Calculated properties

Formula, Space group, System, Theory, Remark, Largest paramagnetic-state d-shell local moment at long times [μB], Largest instantaneous d-shell magnetic moment [μB]
Ba2FeNbO6, P4/mmm, "Hf substituting for Nb, 1 in 4", PBEsol+DMFT, not the ground state, 4.575, 4.620